| Crystal | Space group | System | Method | Remark | Result | expt. |
|---|---|---|---|---|---|---|
| SrTiPt2Ga | I-4m2 | -1.5% biaxial strain in the (001) plane, other dimensions held | HSE06 | - | calculated energy band gap 0.00 eV | - |
| L12 Fe3Pt | - | ε_biax = +2.4% in the (110) plane | HSE06 | without LO-TO splitting | top zone-centre optical mode 277 1/cm | - |
| rock salt PbTe | - | +2.25% [110] uniaxial strain | N12 | - | calculated minimum vertical band gap 0.747 eV | unstrained PbTe (rocksalt, Fm-3m): smallest direct gap 0.32 eV (300 K) |
| orthorhombic Pd4Au | Immm | - | EAM (force field) | - | average volume per atom 15.2 Å³ per atom | - |